DFT results

gas-phase dissociative electron attachment e⁻ + HfCpCl3 → HfCl3 + Cp⁻
functional: B2GP-PLYP-D3(BJ)//ωB97X-D3(BJ)
remark: not checked against measurements
thermochemical threshold energy at 0 K: 2.86 eV

InGaZnO4 in the amorphous phase, O atom (neighbours Zn at 2.06 Å (which has 4 O), In at 2.08 Å (5 O), In at 2.16 Å (6 O), In at 2.41 Å (6 O)), sample 1, generated by quenching, no defect introduced, smeared by 1 eV, energy axis anchored to the peak position measured for ZnO
functional: r2SCAN with half a core hole
remark: not checked against measurements; a learned potential made the glass
peak cross-section of the O K-edge absorption (1st of 2 peaks): 1.13 Mb
peak cross-section of the O K-edge absorption (2nd of 2 peaks): 0.95 Mb